Crystal, Symmetry, System, Theory, Remark, Result
Tl2Au3NaAs2, "R3m, rhombohedral", no spin, r2SCAN+rVV10, -, B_0 40 GPa
MnK2Cl6, "Fm-3m, cubic", -, r2SCAN+U+rVV10, -, net magnetic moment μ 0.0 Bohr magnetons per atom
AlSrBO4, "P63, hexagonal", -, PBE, -, formation energy -2.8 eV/atom
orthorhombic FeLuO3, -, pair: Fe Lu, "PET-OMATPES, in a cluster expansion on structures that the potential relaxed and DFT didn't", or higher, disordering temperature T_dis (MLIP-CE) 4000 K; complete disordering temperature (MLIP-based cluster expansion) 4000 K
double perovskite MnNiTl2O6, -, -, r2SCAN+U, -, atomic volume 11 A^3/atom
Sn2Cs4I7Br5, "Pm, monoclinic", -, r2SCAN+rVV10, -, formation energy -1.2 eV/atom
Fe2ClF5, Imm2, -, r2SCAN+rVV10, -, volumetric mass density 3.64 g/cc; decomposition energy ΔE_d (compound minus competing phases) 47 meV atom⁻¹; atomization energy per atom 4.30 eV/atom
SnCo4Mg, "F-43m, cubic", -, PBEsol, -, net magnetic moment μ 0.9 Bohr magnetons per atom